DFT-r2SCAN gives orthorhombic perovskite SrHfO3 (No. 62) a rms displacement at 298 K (O, a) of 0.090 Å, a rms displacement at 298 K (O, b) of 0.088 Å and a rms displacement at 298 K (O, c) of 0.085 Å.